Calculated properties

ωB97M-V//ωB97X-D3(BJ) predicts that the gas-phase reaction MgCl(SH)⁻ → MgCl⁻ + SH (remark: not checked against measurements) has a dissociation energy at 0 K of 2.85 eV.
rev-vdW-DF2 gives the reaction OH* → H* + O* on Ir(211) (remark: this method missed its lab check) an energy barrier for the surface reaction from the adsorbed initial state of 0.95 eV.
LDA on r2SCAN+rVV10 geometries predicts that substitutional Li on the Zn site at the 180° domain wall lying in the (21-30) plane of wurtzite ZnO (an IDB* with a kink every 2½ cells, whose step moves those kinks, charge -1, one defect per 89 Å² of wall) (remark: not checked against measurements; uncorrected for its images' field, which can attract the wall) has a ΔE‡ of the domain-wall step through the defect, easier direction of 0.482 eV, a harder-direction activation barrier for a domain-wall step across the defect of 0.482 eV, a highest overall energy barrier for domain-wall motion past the defect in the easier direction of 0.582 eV and an overall activation energy for the domain wall to cross the defect, harder direction of 0.611 eV.
PBEsol + Landauer transport predicts that the fcc Cu Σ3(111)[1-10] symmetric tilt GB (coherent twin) with Al solute (substituting for Cu, 3.01 solute atoms per nm²) (remark: the same calculation in r2SCAN missed its lab check on pure metals' clean boundaries; the solute hardly binds there; the solute's site lies off the boundary plane; may not be converged) has a ΔRA relative to the clean boundary of 0.0327 fΩ m², an ASR (area-specific resistance) of 0.0593 fΩ m², a mean probability of electron backscattering at the interface of 6.20 % and a specific Landauer conductance (per unit area) of 1.045 ×10¹⁵ S/m².
scalar-relativistic r2SCAN predicts that a free pair of neutral helium and strontium atoms (lowest electronic state found, positive if the Sr end is positive) has a permanent dipole moment (PDM) at R = 1.3 Å of 0.80 D, a permanent dipole moment (PDM) at R = 1.4 Å of 0.09 D, a permanent dipole moment (PDM) at R = 1.5 Å of -0.54 D, a permanent dipole moment (PDM) at R = 1.6 Å of -1.08 D, a permanent dipole moment (PDM) at R = 1.8 Å of -1.85 D and a permanent dipole moment (PDM) at R = 2 Å of -2.26 D.
harmonic transition-state theory on r2SCAN+rVV10//rev-vdW-DF2 gives the bond-breaking step that turns adsorbed SiH3Cl into adsorbed SiH2Cl plus hydrogen adatom on Ni/Si-terminated NiSi(111) (remark: the same calculation in rev-vdW-DF2 missed its lab check on barriers; the saddle is mainly another motion than the bond's breaking) a log10 of the rate constant of the forward reaction in s⁻¹ at 200 °C of 10.2, a log10 of the rate constant of the forward reaction in s⁻¹ at 300 °C of 10.4, a log10 of the rate constant of the forward reaction in s⁻¹ at 400 °C of 10.6, a 300 °C reverse rate constant per site at unit coverages, log10(k/s⁻¹) of -1.4 and a reactive sticking coefficient at 300 °C (log10) of -1.6.
r2SCAN+rVV10 predicts that acetone adsorbed on a-SiO2 with a surface OH coverage of 4.1 per nm² (1.45 nm² cell) (remark: not checked against measurements; one patch of a glass that a learned potential made; the slab has a lower form) has an adsorption energy for molecular (undissociated) adsorption, negative if favorable of -1.16 eV.
ωB97X-D3(BJ) gives gaseous Se(OMe)2⁺ (doublet, cation of: dimethoxoselenium) a shortest center-to-ligand Se-O distance of 1.690 Å, a maximum Se–O distance (central atom to ligand) of 1.711 Å and an angle O-Se-O of 100 deg.
RPBE ΔSCF on r2SCAN+rVV10 geometries predicts that a surface Ti atom (bonded to 5 N, and to S of the adsorbate; 0.1 Å below the adsorbate-free surface's top heavy atom) beside intact adsorbed BuSH on bare TiN(100) (coverage 0.86 per nm²) (remark: its lab check passed, but had no case like this; its calibration, in a metal, may not carry over) has a Ti 2p3/2 binding energy (referenced to the Fermi level, calibrated to one measured line) of 454.81 eV.
ωB97M-V//ωB97X-D3(BJ) gives the gas-phase dissociative electron attachment e⁻ + SiMe(NEt2) → SiMe + NEt2⁻ (remark: not checked against measurements) a reaction threshold energy from thermochemistry at 0 K of 3.35 eV.
HSE06-D3(BJ)//r2SCAN+rVV10 gives the reaction Ga(Me2amd)* + F* + H(Me2amd)(g) → Ga(Me2amd)2* + HF(g) (Me2amd = N,N'-dimethylacetamidinate) at a top Ga atom (originally bonded to 5 F) on GaF3(01-12) at its fivefold site (2.01 nm² cell) (remark: not checked against measurements; a state may be metastable) a reaction energy for uptake of the ligand of 0.87 eV.
HISS predicts that Y on Al's site next to a vacancy of Al in wurtzite AlN [P63mc] (net spin 1 μB at charge -2 and 0 μB at charge -3, in a metastable form at charge -3) (remark: such values missed their lab check) has a Franck–Condon relaxation energy in charge state -2 after a vertical transition from charge state -3 of 1.35 eV, a Huang–Rhys factor in charge state -2, starting from the geometry of charge state -3 of 24, a ħω_eff, charge state q = -2, along the -2/-3 configuration coordinate of 51 meV, a Franck–Condon relaxation energy in charge state -3 after a vertical transition from charge state -2 of 1.04 eV, a Huang–Rhys factor in charge state -3, starting from the geometry of charge state -2 of 23 and a ħω_eff, charge state q = -3, along the -2/-3 configuration coordinate of 40 meV.